crystal	space group	case	method	remark	result
lautite (CuAsS)	-	neutral interstitial argon (Arᵢ), 24-atom cell	PBEsol	-	near-Fermi-level density of states (DOS, window half-width ≈ 0.4 eV) 0.172 states/eV per atom
InGaSbBi	R3m	-	PBEsol	-	unit cell dimension a 4.527 Å; lattice parameter c 22.42 Å; crystal density 6.451 g/cm³; average nearest-neighbor distance 2.754 Å; shortest interatomic contact 2.729 Å
orthorhombic ordered Ge₀.₅Si₀.₅O₂	Pmn2₁	-	PBE	doubtful: it includes the strain energy of another functional's geometry	ΔE_f -2.03 eV atom⁻¹
orthorhombic NbW	Cmmm	(100) surface, 6.4 Å film	PBEsol	-	surface formation energy 3.77 J/m2
orthorhombic ordered Sn₀.₅Si₀.₅O₂	Cmmm	bismuth-for-tin substitution (Bi_Sn), 1 in 4	r2SCAN	doubtful: it includes the strain energy of another functional's geometry	energy of substitution 4.11 eV
monoclinic Ga₅N₂PSb₂	Cm	-	PBE	-	near-Fermi-level density of states (DOS, window half-width ≈ 0.4 eV) 0.163 states/eV per atom
BAlN2	P3m1	(11-20) surface, 7.1 Å film	MS2	doubtful: it includes the strain energy of another functional's geometry	surface formation energy 1.17 J/m2
orthorhombic Y₂Sc₃N₅	Immm	(010) surface, 4.7 Å film	PET-OMat-S (machine-learned potential)	-	surface formation energy 0.94 J/m2